formula; space group; functional; bulk modulus K [GPa]
cubic CoAsS; P2_13; r2SCAN+rVV10; 148
Lu2MgTe4; Fd-3m; r2SCAN meta-GGA; 45
BaLu2Te4; Pnma; r2SCAN meta-GGA; 44
tetragonal ordered HgGe0.5Si0.5As2; I-4; r2SCAN+rVV10; 67
Ti3Co4Cu; P4/mmm; r2SCAN meta-GGA; 164
monoclinic MgZn2S3; Cc; r2SCAN meta-GGA; 71
tetragonal BaY2PdO5; P4/mbm; r2SCAN meta-GGA; 146
tetragonal ordered MgSn0.5Si0.5P2; I-4; r2SCAN+rVV10; 72